Computed values

Formula & Space group & Case & Functional & Remark & Surface energy σ [J/m^2] \\
\hline
InGa$_4$Al & C2/m & (010)-oriented surface, 9.6 Å film & PBEsol & - & 0.6 \\
ordered RuGe$_{0.5}$Si$_{0.5}$ & Fm-3m & (110)-oriented surface, 8.4 Å film & HSEsol & doubtful: it includes the strain energy of another functional's geometry & 1.9 \\